First-principles data

DFT (r2SCAN) predicts that Co2PtNi3 (Amm2) has an enthalpy of formation of -0.02 eV/atom.

hybrid DFT (HSE06) gives a neutral Ag-on-Te antisite (next to 4 Ni) in AgNi5Te8 (I-4m2) (28-atom cell) a DOS within ~0.4 eV of EF of 0.416 states/eV per atom.

DFT-PBEsol gives a neutral Co-on-Fe antisite in TiFe2Co5 (I4/mmm) (32-atom cell, from the pure elements) an E_form of 0.17 eV.

DFT-PBEsol predicts that the (100) surface of Sr5S4Se (C2/m) (12.3 Å film) has a conduction band minimum below the vacuum level of 2.53 eV.

AM05 gives Mg3Hf2ZrNi3 (Amm2) (remark: doubtful: it includes the strain energy of another functional's geometry) a mixing energy relative to MgZrNi and MgHfNi in the P-62m structure of -0.014 meV atom⁻¹.

SOGGA gives a neutral vacancy on the P sublattice (V(P)) in SrAuP (I-4m2) (30-atom supercell) a DOS within ~0.4 eV of EF of 0.251 states/eV per atom.

DFT (LDA) predicts that the (100) facet of YRh2Sn (I4/mmm) (4.5 Å thick film) has a DOS within ~0.2 eV of EF of 0.503 states/eV per atom.

r²SCAN+D3(BJ) gives Ag2Sb2SeS5 (Cm) a DOS within ~0.4 eV of EF of 0.396 states/eV per atom.

DFT (r2SCAN) gives the (001) facet of Zr2Ti2C3 (C2/m) (10.5 Å thick film) a work function Φ of 3.38 eV.

PET-OMAD-S (machine-learned potential) predicts that Ti2MoAu (Fm-3m) has a longitudinal sound velocity vl (polycrystalline) of 4.947 km s⁻¹, a transverse elastic wave velocity in the polycrystal of 2.400 km s⁻¹ and a Debye characteristic temperature from elastic data of 321.2 K.

hybrid DFT (HSE06) gives Lu2MnSe4 (Fd-3m) a calculated largest eigenvalue gap in the neighborhood of the Fermi level of 1.760 eV, a calculated energy gap between occupied and unoccupied states of 1.760 eV and a largest local magnetic moment (spin contribution) of 4.585 μB.

PBEsol+D3 predicts that the (001) facet of KCuS (Pnma) (15.5 Å thick film) has a conduction band minimum below the vacuum level of 1.95 eV.